DFT results

crystal; symmetry; theory; result
orthorhombic WNb; Imma, no. 74; r2SCAN; "theoretical density 13.66 g/cm3; E_compound − E_competing phases 12 meV atom⁻¹; E_coh 7.25 eV atom⁻¹; Fermi-level density of states 0.57 per eV per atom"
hexagonal InRb3O3; P6_3/m, no. 176; r²SCAN+rVV10; "theoretical density 4.13 g/cm3; E_compound − E_competing phases 153 meV atom⁻¹; E_coh 3.38 eV atom⁻¹"
LiBrO3·H2O; P1; vdW-DF3-opt2; theoretical density 2.76 g/cm3
CaInSbTe; P3m1; r²SCAN+rVV10; "theoretical density 4.95 g/cm3; E_compound − E_competing phases 185 meV atom⁻¹; E_coh 3.42 eV atom⁻¹"
rhombohedral Th2SiC; R-3m, no. 166; r2SCAN; "theoretical density 9.03 g/cm3; E_coh 6.50 eV atom⁻¹; Fermi-level density of states 0.334 per eV per atom"
rhombohedral TaScMg2O6; R3, no. 146; r²SCAN+rVV10; theoretical density 5.63 g/cm3
tetragonal AlLuTe; P4/nmm, no. 129; PBEsol; "theoretical density 7.73 g/cm3; Fermi-level density of states 0.73 per eV per atom"
tetragonal Ru2AcSi2; I4/mmm, no. 139; r2SCAN; "theoretical density 8.49 g/cm3; E_compound − E_competing phases -166 meV atom⁻¹; Fermi-level density of states 0.31 per eV per atom"
tetragonal InTl2Sr; P4/mmm, no. 123; r2SCAN; "theoretical density 8.57 g/cm3; E_compound − E_competing phases 76 meV atom⁻¹; E_coh 2.41 eV atom⁻¹; Fermi-level density of states 0.54 per eV per atom"
trigonal Y4BCF4; P-3m1, no. 164; r2SCAN; "theoretical density 4.94 g/cm3; E_compound − E_competing phases 82 meV atom⁻¹; E_coh 5.94 eV atom⁻¹; Fermi-level density of states 0.17 per eV per atom"
chalcopyrite SnMgAs2; -; r2SCAN; "theoretical density 4.40 g/cm3; E_coh 3.09 eV atom⁻¹"
CaZn(SCN)4; P-1; r2SCAN; "theoretical density 1.97 g/cm3; E_compound − E_competing phases 285 meV atom⁻¹; E_coh 4.85 eV atom⁻¹"
rhombohedral MnNi3O4; R-3m, no. 166; r²SCAN+U; "theoretical density 6.41 g/cm3; E_compound − E_competing phases 11 meV atom⁻¹"
orthorhombic PdBa2O3; Immm, no. 71; r2SCAN; "theoretical density 6.78 g/cm3; E_coh 4.98 eV atom⁻¹"
orthorhombic LuBaLiO3; Cmcm, no. 63; r²SCAN+rVV10; "theoretical density 7.31 g/cm3; E_compound − E_competing phases -22 meV atom⁻¹; E_coh 5.96 eV atom⁻¹"
monoclinic Al2Sr3Ge4; C2/m, no. 12; r2SCAN; "theoretical density 4.56 g/cm3; E_compound − E_competing phases -1 meV atom⁻¹; E_coh 3.71 eV atom⁻¹; Fermi-level density of states 0.02 per eV per atom"